Simulation summary

[hybrid DFT (HSE06)] NbKP2O8 (space group C2/c), germanium incorporated on the phosphorus sublattice, 1 of 8 replaced: average distance from the impurity site to the 4 nearest atoms = 1.752 Å, volumetric strain based on volume per atom = 1.842 %
[DFT (r2SCAN)] corundum-type In2S3, germanium incorporated on the sulfur sublattice, 1 of 18 replaced: average distance from the impurity site to the 4 nearest atoms = 2.741 Å, volumetric strain based on volume per atom = 3.756 %
[DFT (PBEsol)] chalcopyrite SnCdAs2, indium incorporated on the cadmium sublattice, 1 of 8 replaced: average distance from the impurity site to the 4 nearest atoms = 2.669 Å, volumetric strain based on volume per atom = 0.810 %
[DFT (r2SCAN)] Ga2In2AsSb3 (space group P3m1), tellurium incorporated on the arsenic sublattice, 1 of 4 replaced (remark: doubtful: the k-mesh, or the interpolation on it, may be too coarse): average distance from the impurity site to the 4 nearest atoms = 2.916 Å
[DFT (PBEsol)] Ge (space group P43212), substitutional niobium (site 2 of 2), 1 of 24 replaced: average distance from the impurity site to the 4 nearest atoms = 2.680 Å, volumetric strain based on volume per atom = -3.712 %
[DFT (r2SCAN)] SiWO5 (space group C2/c), bismuth incorporated on the silicon sublattice, 1 of 4 replaced: average distance from the impurity site to the 4 nearest atoms = 2.208 Å, volumetric strain based on volume per atom = -2.290 %
[DFT (PBEsol)] LiBH4 (space group Ama2), Ge substituting for B, 1 in 8: average distance from the impurity site to the 4 nearest atoms = 1.651 Å, volumetric strain based on volume per atom = 5.727 %
[DFT (r2SCAN)] LuAl3C3 (space group P63/mmc), Zn substituting for Al (4-fold site), 4.17% Zn (remark: doubtful: the cells may differ in a second way, such as a distortion that only some of them made, so their differences needn't come from the stated change): average distance from the impurity site to the 4 nearest atoms = 2.144 Å
[DFT (r2SCAN)] Hf2N2O (space group P21/m), As substituting for N (4-fold site), 1 in 16 (remark: doubtful: the cells may differ in a second way, such as a distortion that only some of them made, so their differences needn't come from the stated change): average distance from the impurity site to the 4 nearest atoms = 2.643 Å
[DFT (r2SCAN)] chalcopyrite GaCuS2, tantalum incorporated on the gallium sublattice, 1 of 8 replaced (remark: doubtful: two programs disagree under PBEsol): average distance from the impurity site to the 4 nearest atoms = 2.381 Å
[DFT (r2SCAN)] AlVO4 (space group F-43m), Cd substituting for Al, 1 in 8: average distance from the impurity site to the 4 nearest atoms = 2.144 Å, volumetric strain based on volume per atom = -2.585 %
[DFT (r2SCAN)] sphalerite-type CdSe, scandium incorporated on the cadmium sublattice, 1 of 16 replaced (remark: doubtful: a missing or small moment may come from starting with too little spin, or none): average distance from the impurity site to the 4 nearest atoms = 2.591 Å
[DFT (r2SCAN)] CuSrTeF (space group P4/nmm), chlorine incorporated on the tellurium sublattice, 1 of 8 replaced: average distance from the impurity site to the 4 nearest atoms = 3.129 Å, volumetric strain based on volume per atom = 3.620 %
[DFT (r2SCAN)] Bi3LuO6 (space group R-3), selenium incorporated on the oxygen sublattice (4-fold site), 1 of 24 replaced: average distance from the impurity site to the 4 nearest atoms = 2.872 Å, volumetric strain based on volume per atom = 4.549 %
[hybrid DFT (HSE06)] NbAg3S4 (space group P-43m), cadmium incorporated on the silver sublattice, 1 of 12 replaced: average distance from the impurity site to the 4 nearest atoms = 2.566 Å, volumetric strain based on volume per atom = 1.708 %
[DFT (r2SCAN)] chalcopyrite InAgTe2, bismuth incorporated on the tellurium sublattice, 1 of 16 replaced: average distance from the impurity site to the 4 nearest atoms = 2.898 Å, volumetric strain based on volume per atom = 0.328 %